{"compound": "Rb3LuBr6", "space_group": "P2_1/c", "method": "GGA-PBE", "net moment [μB/atom]": 0.00}
{"compound": "TaWO5I", "space_group": "Cm", "method": "r²SCAN", "volume [Å³/atom]": 16.8}